DFT results

With HSE06-D3(BJ)//r²SCAN+rVV10, we obtain for the reaction CH3* → CH2* + H* (decomposition of an adsorbed fragment; the group's H moves to a surface C atom that is two bonds from its site) at two neighbouring atoms of a step's edge (C-CH3 and bare C) on stepped (0001) surface of 4H-SiC (bilayer step height), all other surface sites capped by H (2.62 nm² simulation cell) (remark: not checked against measurements) a reaction energy of -0.27 eV.
Calculations on Si on Ga's site near the interface of amorphous SiO2 on amorphous InGaZnO4 (2.5 Å into the amorphous InGaZnO4 from interface 1) with HISS (remark: one site in one model; shallow levels aren't counted) yield a stable charge across the gap of amorphous InGaZnO4 of 1 e.
With r2SCAN, we obtain for an In atom (bonded to 5 O; to 6 O without the defect; 2.63 Å from the defect) at an O vacancy (charge 0; the missing O was bonded to 3 In; nearest metals In at 1.7 Å, In at 2.0 Å, In at 2.6 Å, Zn at 3.3 Å and In at 3.6 Å) in amorphous In-Ga-Zn oxide (In:Ga:Zn = 3:1:1) (remark: not checked against measurements; a learned potential made the glass; with the core hole its sign may differ) an initial-state In 1s binding-energy shift (relative to its element's mean in the defect-free film) of 0.42 eV and an initial-state In 1s binding-energy shift (relative to the same atom without the defect) of 0.12 eV.
Calculations on an isolated Cl⁰–Cl⁰ atom pair (energy: CM frame, scattering: classical, potential: repulsive part, state: lowest found) with scalar-relativistic CCSD(T) (remark: not checked against measurements; less sure, as one determinant describes the pair poorly) yield a momentum-transfer cross section (at 3000 eV) of 0.357 Å².
Calculations on the reactant complex of the gas-phase ligand exchange NiCp2 + AlH3 → NiHCp + AlH2Cp (total spin 1) with r²SCAN-D4//ωB97X-D3(BJ) (remark: not checked against measurements) yield an enthalpy at 298 K relative to the separated reactants of -19.1 kJ/mol.
With rev-vdW-DF2, we obtain for the band of the S-C stretch of CH2 bonded to C and S (mixed with the rock of CH3 bonded to C; skeletal bend at Hf bonded to six O and S; one mode per cell) at the reacting site after the step OH* + EtSH → SEt* + H2O on hydroxylated monoclinic HfO<sub>2</sub>(-111) with terminal and bridging OH densities of 2.3 and 2.3 nm⁻² respectively (slab model with a cell area of 1.3 nm²) (remark: the product may have lower forms) a mean length of the stretching bonds of 1.839 Å.
Calculations on a Zn atom (bonded to 4 O; 2.55 Å from the defect) at interstitial H (charge +1; as a hydroxyl; nearest metals Zn at 2.4 Å, Zn at 2.5 Å, In at 2.6 Å, Ga at 2.6 Å and In at 2.7 Å) in amorphous mixed oxide of indium, gallium and zinc in the atomic proportions 1:3:2 with HSE06 on r²SCAN geometries (remark: such values missed their lab check; a learned potential made the glass) yield a quadrupole coupling C_Q of ⁶⁷Zn of -10.7 MHz.
With HSE06 ΔSCF on r²SCAN geometries, we obtain for an O atom (neighbours Ga at 1.88 Å (which has 5 O), Ga at 1.94 Å (5 O), Ga at 1.96 Å (5 O); 2.52 Å from the defect) at interstitial H (charge -1; as H on metal; nearest metals Ga at 1.6 Å, Ga at 2.1 Å, Ga at 2.8 Å, Ga at 2.8 Å and Ga at 3.5 Å) in Ga<sub>2</sub>O<sub>3</sub> in the amorphous state (remark: not checked against measurements; a learned potential made the glass; usually not the lowest form at this charge; without the cell's charged background, about 0.2 eV higher per unit of positive charge) a core-level O 1s binding-energy shift (relative to its element's mean in the defect-free film) of -0.73 eV.
With transition-state theory on rev-vdW-DF2//r²SCAN+rVV10, we obtain for the etch step (*Si)2SiBr2 + HBr(g) → (*Si)SiBr3 + *SiH (HBr breaking the Si-Si back bond; once the site has reacted with 1 HBr) on (100) silicon with a 2×1 dimer reconstruction and every dimer atom singly H-terminated (lateral cell size: 1.18 nm²) (remark: r2SCAN+rVV10 missed its lab check on barriers) a log10 of the rate of crossing the barrier in s⁻¹ (from the gas at 1 Torr, per free site, 25 °C) of -14.3, a log10 of the rate of crossing the barrier in s⁻¹ (from the gas at 1 Torr, per free site, 250 °C) of -6.9, a log10 of the rate of crossing the barrier in s⁻¹ (from the gas at 1 Torr, per free site, 600 °C) of -2.9, a log10 of the rate constant of crossing the barrier in s⁻¹ (from the adsorbed state, 25 °C) of -8.0 and a log10 of the rate constant of crossing the barrier in s⁻¹ (from the adsorbed state, 250 °C) of 0.6.
With LAK on r²SCAN geometries, we obtain for an O atom (bonded to 2 Ga at 1.79 to 1.81 Å) in indium gallium oxide (amorphous, 1 In per 5 Ga) (pristine, quenched model 1) (remark: such values missed their lab check; a learned potential made the glass) a quadrupole coupling C_Q of ¹⁷O of 4.85 MHz.
Calculations on an O atom (of a hydroxyl; neighbours Ga at 2.01 Å (which has 5 O), Zn at 2.01 Å (4 O), Zn at 2.10 Å (5 O); H at 0.971 Å; 0.97 Å from the defect) at interstitial H (charge +1; as a hydroxyl; nearest metals Ga at 2.4 Å, Zn at 2.4 Å, Zn at 2.5 Å, Zn at 2.8 Å and Ga at 2.9 Å) in amorphous InGaZnO4 (1 eV broadening, energy scale calibrated to ZnO's measured peak) with r²SCAN with a full core hole (remark: such values missed their lab check; a learned potential made the glass) yield an onset of the O K-edge absorption (where the cross-section reaches 0.25 Mb) of 534.10 eV, a centroid of the O K-edge absorption (over 528 to 548 eV) of 539.57 eV and a peak energy of the O K-edge absorption (the only peak) of 536.5 eV.
With r2SCAN, we obtain for interstitial H in a stack of monoclinic ZrO<sub>2</sub>(010) between TiN(001) electrodes with 5.5 extra O per nm² (at a distance of 4.5 Å from the surface atomic plane of the electrode at interface 1, within monoclinic ZrO<sub>2</sub>, areal concentration 9.2×10¹³ cm⁻²) (remark: one site in one model; only one void was searched; not checked against measurements) a formation energy at the electrode's Fermi level (against H2 molecules) of 0.39 eV.
Calculations on B in an interstitial position in tungstenite (WS<sub>2</sub>) in P6<sub>3</sub>/mmc (μ<sub>i</sub> = μ<sub>i</sub>(pure element) for every species) with rev-vdW-DF2 with HSE06 band edges (remark: a lower state may be missing; not checked against measurements) yield a formation energy with Fermi level in mid gap of 3.30 eV and a most stable charge with Fermi level in mid gap of -1 e.
With r²SCAN ΔSCF on r²SCAN+rVV10 geometries, we obtain for a P atom (bonded to 3 Cl, and to Ni of the surface) of intact adsorbed PCl3 on clean NiAl(110) surface (areal coverage of 1.08 per square nanometer) (remark: its lab check passed, but had no case like this; at best metastable, as a reacted form is lower) a core-level P 2p3/2 binding energy (from the Fermi level, calibrated to one measured line) of 132.18 eV.
Calculations on the gas-phase dissociative ionization e⁻ + SnHMe2 → SnMe2⁺ + H + 2 e⁻ with CCSD(T)//ωB97X-D3(BJ) (remark: not checked against measurements) yield a thermochemical threshold energy at 0 K of 9.69 eV.
With rev-vdW-DF2, we obtain for HCOO(a) → HCO(a) + O(a) on the W(110) facet (remark: not checked against measurements) a reaction energy (each species adsorbed separately) of -1.67 eV.
Calculations on the OH⁻ + SiO fragmentation channel in DEA to gaseous SiO(OH) with PBE0-D3(BJ)//ωB97X-D3(BJ) (remark: not checked against measurements) yield a thermochemical threshold energy at 0 K of 1.13 eV.
Calculations on the gas-phase dissociation Mn(O2CH)2⁺ → Mn(O2CH)⁺ + O2CH with ωB97M-V//ωB97X-D3(BJ) (remark: not checked against measurements) yield a dissociation energy at 0 K of 3.33 eV.
Calculations on tBuOH adsorbed on Si0.5Ge0.5(100)-(2×1), with one H on each dimer atom (coverage 0.82 per nm², reacted: split into C4H9O (on Si) and H (on Ge), 1 O-H bond opened) with r²SCAN+rVV10 (remark: not checked against measurements; one random arrangement of the alloy; other products may be lower) yield a reactive adsorption energy from the gas (negative if exothermic) of -0.93 eV.
With HSE06, we obtain for a F–vacancy defect pair (F<sub>O</sub>–Vac<sub>Si</sub>) in Si<sub>2</sub>N<sub>2</sub>O in Cmc2<sub>1</sub> (ground-state configuration in each charge state) (remark: not checked against measurements) a relaxation volume (charge -1, Fermi level at the valence band top) of 4.9 Å³ and a relaxation volume (charge -1, Fermi level at the conduction band bottom) of -4.4 Å³.
Calculations on the reaction Mo(CO)6 → MoC6O6(NH2)* (in which the surface's Si-N bond parts, with what it took from the surface in brackets) on amorphous Si3N4 with 4.3 NH2 and 4.3 NH per nm² (1.16 nm² cell) with ωB97M-V//r²SCAN+rVV10 (remark: not checked against measurements; its edge-sharing tetrahedra may be unusually reactive; one patch of a glass that a learned potential made; the slab has a lower form) yield a reaction energy (from the separated reactants to the adsorbed products, with the surface annealed) of -0.43 eV.
Calculations on an isolated Sc⁰–Sn⁰ atom pair (lowest-energy state found, with respect to the isolated atoms) with scalar-relativistic PBE0 (remark: not checked against measurements) yield an interaction energy (2 Å apart) of 1.816 eV, an interaction energy (2.2 Å apart) of -0.030 eV and an interaction energy (2.4 Å apart) of -1.129 eV.
With B3LYP-D4/C-PCM with no outer waters, we obtain for the aqueous [Ru(NH<sub>3</sub>)<sub>5</sub>(OH)]⁺ ion (geometry: octahedral, multiplicity: 1) a shortest bond length from Ru to ammonia of 2.150 Å, a longest bond length from Ru to ammonia of 2.158 Å and a bond length from Ru to hydroxide of 2.155 Å.
Calculations on K hopping between interstitial positions in diamond-cubic Ge in Fd-3m (path: the lowest for long-range travel, charge +1) with r2SCAN yield a migration barrier of 1.38 eV.